Simulation summary

crystal  space group  system  method  remark  result
Ge3 Ru4 V1  I4/mmm  (100) surface, 8.4-Å-thick slab  HSE06  -  magnetic moment 0.02 μB/atom
Br1 Mo3 S3  R-3  neutral Mo-on-Br antisite defect (Mo(Br)), 28 atoms per supercell  HSE06  -  density of states within about 0.4 eV of the Fermi level 0.354 states/eV per atom
TiAl3-type Pd3In  I4/mmm  In-site Au (Au(In)), 1-in-8 replacement  r2SCAN  -  lattice constant a 4.081 Å; lattice constant c 7.648 Å; mean distance from the doped site to its 12 nearest neighbours 2.824 Å; change in volume per atom -0.373 %
YPdGa2  Cmcm  (010) surface, 15.0 Å film  r2SCAN  -  mean distance to the nearest neighbour 2.680 Å; distance between the film's outermost nuclei 13.16 Å; shortest distance between two atoms 2.556 Å
S2 Se6 Sn3 Ti1  Cm  -  r²SCAN+D3(BJ)  -  formation energy -0.67 eV/atom
Sc2Cu4Ga3Al  P-4m2  Ge substituting for Al, 1 in 4  r2SCAN  -  density of states within about 0.4 eV of the Fermi level 0.457 states/eV per atom
Ta1 Ti5  P6/mmm  -  PET-OMat-S (machine-learned potential)  -  formation energy 0.03 eV/atom
Ga3Al2P2As3  C2  -  r2SCAN  -  lattice constant a 12.49 Å; lattice constant b 5.588 Å; lattice constant c 8.830 Å
F1 N1 Th1  R-3m  -  PBEsol  -  formation energy -2.89 eV/atom
Fe7Al4Ge6  Im-3m  Mn substituting for Fe (6-fold site), 1 in 14  r2SCAN  doubtful  lattice constant a 7.730 Å; mean distance from the doped site to its 6 nearest neighbours 2.384 Å; change in volume per atom 1.367 %
Al3 Ga1 P2 Sb2  Pm  -  r2SCAN  -  density 3.853 g/cm³; mean distance to the nearest neighbour 2.444 Å; lattice constant a 6.726 Å; lattice constant b 4.097 Å; lattice constant c 7.133 Å; β of the conventional cell 90.09 °
Ti2Ag5  I4/mmm  -  r2SCAN  -  density of states within about 0.2 eV of the Fermi level 0.350 states/eV per atom
ScPdGa  Pnma  (001) surface, 7.5 Å film  r2SCAN  -  mean distance to the nearest neighbour 2.572 Å; distance between the film's outermost nuclei 6.334 Å; shortest distance between two atoms 2.432 Å
Co3 Sn7  Im-3m  neutral Sn vacancy (V(Sn)) (7-fold site), 40-atom supercell, Co-rich conditions  r2SCAN  doubtful  formation energy -0.07 eV
CaZnIn4  -  (110) film, about 13 Å thick (on the ordered crystal's own axes)  r2SCAN  -  work function 3.64 eV
As2 Hf1 Ni1  P4/nmm  (100) surface, 5.7-Å-thick slab  r2SCAN  -  surface energy 1.33 J/m2